DFT results

Formula; Theory; Remark; Result
P4mm BaTiO3(100) with a Fm-3m ZrN(100) overlayer; r2SCAN+rVV10; this method failed a lab check: work of separation; work per unit area to separate the interface into two free surfaces 1.98 J/m^2
R-3m B6P(0001) with a Fm-3m Au(111) overlayer, fit 3; r2SCAN+rVV10; this method failed a lab check: work of separation; work per unit area to separate the interface into two free surfaces 2.86 J/m^2
Fm-3m Au(111) with a Pm-3m ScAl3(111) overlayer; r2SCAN+rVV10; -; "work per unit area to separate the interface into two free surfaces 3.05 J/m^2; shortest interatomic distance across the interface 2.63 angstrom; contact potential difference Φ(ScAl3) − Φ(Au) -0.812 eV"
C2/m Al2O3(100) with a Cmcm ZrSi2(010) overlayer; r2SCAN+rVV10; this method failed a lab check: work of separation; work per unit area to separate the interface into two free surfaces 0.922 J/m^2
P21/m HfTe3(001) on P-3m1 MgCl2(0001); r2SCAN+rVV10; this method failed a lab check: work of separation; work per unit area to separate the interface into two free surfaces 0.206 J/m^2
Fd-3m Ge(110) with an I-4 BAsO4(100) overlayer; r2SCAN+rVV10; -; "work per unit area to separate the interface into two free surfaces 0.597 J/m^2; shortest interatomic distance across the interface 1.79 angstrom; interface dipole (ID) 1.01 eV"
Fm-3m Al(100) with a P4/mmm TiAlN2(001) [rock salt (100)] overlayer; r2SCAN+rVV10; -; "work per unit area to separate the interface into two free surfaces 1.81 J/m^2; shortest interatomic distance across the interface 2.15 angstrom; contact potential difference Φ(TiAlN2) − Φ(Al) -2.67 eV"
Fm-3m BaF2(111) with a P-3m1 Ge2Sb2Te5(0001) overlayer; r2SCAN+rVV10; -; "work per unit area to separate the interface into two free surfaces 0.301 J/m^2; shortest interatomic distance across the interface 3.50 angstrom; interface dipole (ID) 0.0881 eV"